Formula  Space group  Functional  Mean distance from the Si site to its 5 nearest neighbours [Å]
NbO<sub>7</sub>Sc<sub>2</sub>Si  Cm, monoclinic  r²SCAN  1.872